Calculated properties

monoclinic gallium oxide, substitutional W on the Ga site, charge +1, spin 1, on the Ga site with 6 O at a mean 2.00 Å, about C1 symmetry, nucleus: Ga with 4 O at 1.82 to 1.86 Å, 3.41 Å from the atom with the most spin by DD-PBE0 on HSE06 geometries (remark: the isotropic part lacks core polarization) => ⁶⁹Ga isotropic hyperfine coupling 31.7 MHz, anisotropic part (A∥ − a_iso)/2 of the ⁶⁹Ga hyperfine interaction 1.61 MHz
wurtzite GaN in P63mc, As on N's site next to Li on Ga's site, charge -1, spin 1/2, about C3v symmetry, nucleus: Ga with 4 N at 1.96 to 1.97 Å, 3.49 Å from the atom with the most spin by DFT-HSE06 (remark: the isotropic part lacks core polarization) => ⁶⁹Ga isotropic hyperfine coupling -2.85 MHz, anisotropic part (A∥ − a_iso)/2 of the ⁶⁹Ga hyperfine interaction 0.30 MHz
cubic gallium phosphide, Si–Si complex (Si_Ga–Si_Ga), charge +1, spin 1/2, about C2v symmetry, nucleus: Ga with 4 P at 2.35 to 2.37 Å, 7.66 Å from the atom with the most spin, mean of 2 alike by DFT-HSE06 (remark: rough, as it's sensitive to the k-mesh; the isotropic part lacks core polarization) => ⁶⁹Ga isotropic hyperfine coupling 85.1 MHz, anisotropic part (A∥ − a_iso)/2 of the ⁶⁹Ga hyperfine interaction 2.51 MHz
zincblende gallium arsenide in F-43m, cubic, Si–N complex (Si_Ga–N_As), charge 0, spin 1/2, about Cs symmetry, nucleus: Ga with 4 As at 2.45 to 2.48 Å, 6.7 Å from the atom with the most spin, mean of 2 alike by DD-PBE0 on HSE06 geometries (remark: this charge is never the stable one; probably depends on the cell's size; rough, as it's sensitive to the k-mesh; the isotropic part lacks core polarization) => ⁶⁹Ga isotropic hyperfine coupling 107 MHz, anisotropic part (A∥ − a_iso)/2 of the ⁶⁹Ga hyperfine interaction 1.69 MHz